With HSE06 hybrid DFT, we obtain for Rb2ZrCl4Br2 (space group C2/m) an enthalpy of formation of -2.0 eV per atom. Calculations on a neutral interstitial C atom (C_{i}) in Ca3Pd2Au (space group Cmmm, No. 65) (24 atoms per supercell) with r2SCAN meta-GGA yield an electronic DOS in a window of about ±0.4 eV centered on the Fermi energy of 0.391 states/eV per atom. With DFT-LDA, we obtain for a Cd dopant on an In site (Cd_{In}) (12-fold site) in YAgIn5 (space group P4/mmm, No. 123) (1 out of 20) (remark: doubtful: it includes the strain energy of another functional's geometry) a ΔE_sub of -0.1 eV. With HSE06 hybrid DFT, we obtain for a (101)-oriented film of CuGa2Te4 (slab thickness of about 10 Å, surface indexed in the ordered cell) an electronic DOS in a window of about ±0.2 eV centered on the Fermi energy of 0.429 states/eV per atom.